With r2SCAN+rVV10, we obtain for Ga2CuTe4 in P-42m a single-crystal elastic constant C11 of 56.3 GPa, a single-crystal elastic constant C12 of 37.4 GPa, a single-crystal elastic constant C13 of 31.5 GPa, a single-crystal elastic constant C33 of 58.0 GPa, a single-crystal elastic constant C44 of 25.0 GPa and a single-crystal elastic constant C66 of 18.2 GPa.
Calculations on Mo6PrS8 in R-3 with DFT (r2SCAN) yield a single-crystal elastic constant C15 of 1.0 GPa.